DFT results

crystal & space group & theory & remark & ΔH_mix relative to YAlO3 (R-3c) and LaAlO3 (R-3c) [meV/atom] \\
\hline
Al2 La1 O6 Y1 & R32 & GGA-PBE & doubtful: the cell and its end members may not have kept one structure & 14.74 \\